Simulation summary

r²SCAN gives Ti6Sb2O [C2/m, monoclinic] a density ρ of 6.135 g/cm3, a mean nearest-neighbour distance of 2.407 angstrom, a lattice constant a of 10.54 angstrom, a b-axis length of 3.418 angstrom, a lattice parameter c of 8.217 angstrom and a lattice parameter β (conventional cell) of 90.44 °.